First-principles data

SnSbAs2 [Cm] by HSE06 -> N(E) within ~0.2 eV of E_F 0.395 states/eV per atom, avg. Fermi velocity v_F 10.27 10⁵ m/s